Q: What does DFT (PBEsol) give for In₃Ag₂LiO₆ [C2/m]?
A: The lowest optical phonon frequency at Γ (imaginary shown as negative) is 60.49 cm^-1.